DFT results

formula	case	theory	remark	result
initially bare 4H-SiC(11-20), after adsorbing 14.9 Cl per nm²	1.07 nm² cell	r2SCAN+rVV10	a rebuilt layer, which a real surface needn't reach	mean Bader charge of lifted surface Si bonded to 3 Cl from the added atoms, before modification 2.76 e; post-modification mean Bader charge, lifted surface Si bonded to 3 added Cl 3.05 e; average length on the unmodified surface of the back bonds to C that stay intact, for surface Si later lifted and bonded to 3 added Cl 1.764 Å; average post-modification Si–C bond distance over the unbroken backbonds of lifted surface Si coordinated to 3 added Cl 1.787 Å
Si(100)-(2×1), with one Br on each dimer atom, after replacing 0.8 Br per nm² by F	1.18 nm² cell	r2SCAN+rVV10	-	mean QTAIM (Bader) atomic charge in the starting surface, surface Si subsequently bonded to 1 added F 0.64 e; average Bader charge on surface Si atoms with 1 added F, after surface modification 0.91 e; initial mean bond distance to back-bonded Si neighbours, intact bonds, for surface Si that takes up 1 added F 2.375 Å; average length of the unbroken Si–Si back bonds after surface modification, for surface Si atoms with 1 added F attached 2.373 Å